Simulation summary

Y₂RhSnSi (C2/m, #12); r²SCAN; Rh–Si nearest-neighbor distance: 2.43 Å; Rh–Sn nearest-neighbor distance: 2.86 Å; Y–Si nearest-neighbor distance: 2.91 Å; Y–Rh nearest-neighbor distance: 2.93 Å
Ca3MoN3 (P63/m); r²SCAN; Mo–N nearest-neighbor distance: 1.86 Å; Ca–N nearest-neighbor distance: 2.47 Å
NaCeRhH₆ (F4̄3m, #216); r²SCAN; Rh–H nearest-neighbor distance: 1.70 Å; Ce–H nearest-neighbor distance: 2.57 Å; Na–H nearest-neighbor distance: 2.57 Å
Na₂SbAsTe₄ (P2/m, #10); r2SCAN+rVV10; As–Te nearest-neighbor distance: 2.93 Å; Sb–Te nearest-neighbor distance: 3.05 Å; Na–Te nearest-neighbor distance: 3.16 Å
BaLaScO₄ (I4mm, #107); r²SCAN; Sc–O nearest-neighbor distance: 2.05 Å; La–O nearest-neighbor distance: 2.37 Å; Ba–O nearest-neighbor distance: 2.46 Å
BaAu₅In (I4̄m2, #119); r²SCAN; Au–In nearest-neighbor distance: 2.79 Å; first-neighbor distance r(Au–Au): 2.82 Å; Ba–Au nearest-neighbor distance: 3.21 Å
Sc₃Ag₂C (Cmmm, #65); r²SCAN; Sc–C nearest-neighbor distance: 2.28 Å; first-neighbor distance r(Ag–Ag): 2.71 Å
Mo2Ni5Pt5 (C2/m); r²SCAN; Mo–Ni nearest-neighbor distance: 2.56 Å; Ni–Pt nearest-neighbor distance: 2.57 Å; first-neighbor distance r(Ni–Ni): 2.59 Å
NaSn₄(PO₄)₃ (R3c, #161); r²SCAN; P–O nearest-neighbor distance: 1.54 Å; Sn–O nearest-neighbor distance: 2.10 Å; Na–O nearest-neighbor distance: 2.59 Å
Ba3Mn2TiO9 (P63/mmc); r2SCAN+U; Mn–O nearest-neighbor distance: 1.91 Å; Ti–O nearest-neighbor distance: 1.99 Å; Ba–O nearest-neighbor distance: 2.83 Å
CoPt (Cm, #8); r²SCAN; Co–Pt nearest-neighbor distance: 2.56 Å; first-neighbor distance r(Co–Co): 2.59 Å
MnCoPt₃ (Cmcm, #63); r²SCAN; Mn–Pt nearest-neighbor distance: 2.66 Å; Co–Pt nearest-neighbor distance: 2.67 Å
CeCo2Ga8 (Pbam); r²SCAN; Co–Ga nearest-neighbor distance: 2.29 Å; Ce–Ga nearest-neighbor distance: 3.06 Å
ZrPd₂In₂ (Pmmn, #59); r²SCAN; Zr–Pd nearest-neighbor distance: 2.74 Å; Pd–In nearest-neighbor distance: 2.75 Å
magnesium nitrate (P3̄m1, #164); r2SCAN+rVV10; N–O nearest-neighbor distance: 1.24 Å; Mg–O nearest-neighbor distance: 2.04 Å
Ni4Rh3 (C2/m); r²SCAN; Ni–Rh nearest-neighbor distance: 2.51 Å
C₁₁H₁₂CoN₂O₄ (P1̄, #2); r2SCAN+rVV10; N–H nearest-neighbor distance: 1.02 Å; H–C nearest-neighbor distance: 1.08 Å; C–O nearest-neighbor distance: 1.24 Å; N–C nearest-neighbor distance: 1.33 Å; first-neighbor distance r(C–C): 1.34 Å; Co–O nearest-neighbor distance: 1.99 Å
CaMg10Ag2 (Fmmm); r²SCAN; Mg–Ag nearest-neighbor distance: 2.86 Å; first-neighbor distance r(Mg–Mg): 2.89 Å; Ca–Mg nearest-neighbor distance: 3.51 Å
Pd₂AuAl₂ (Cmc2₁, #36); r²SCAN; Pd–Al nearest-neighbor distance: 2.53 Å; Au–Al nearest-neighbor distance: 2.61 Å
C₁₄H₈Mn₂MoN₁₂ (P1̄, #2); r2SCAN+rVV10; N–H nearest-neighbor distance: 1.01 Å; C–H nearest-neighbor distance: 1.08 Å; C–N nearest-neighbor distance: 1.16 Å; Mn–N nearest-neighbor distance: 2.02 Å; Mo–C nearest-neighbor distance: 2.11 Å
C₁₈H₈Cl₂F₃N₅O₂ (P1̄, #2); r2SCAN+rVV10; C–H nearest-neighbor distance: 1.08 Å; C–N nearest-neighbor distance: 1.16 Å; O–N nearest-neighbor distance: 1.23 Å; C–F nearest-neighbor distance: 1.34 Å; first-neighbor distance r(N–N): 1.34 Å; first-neighbor distance r(C–C): 1.38 Å
BaFe₂CmO₅ (P4/mmm, #123); r2SCAN+U; Fe–O nearest-neighbor distance: 2.00 Å; nearest-neighbour distance d(Cm–O): 2.48 Å; Ba–O nearest-neighbor distance: 2.81 Å
ScRhAl (Pnma, #62); r²SCAN; Rh–Al nearest-neighbor distance: 2.51 Å; Sc–Rh nearest-neighbor distance: 2.68 Å
Li₄ZnSeO₆ (C2, #5); r²SCAN; Se–O nearest-neighbor distance: 1.80 Å; Li–O nearest-neighbor distance: 2.01 Å; Zn–O nearest-neighbor distance: 2.07 Å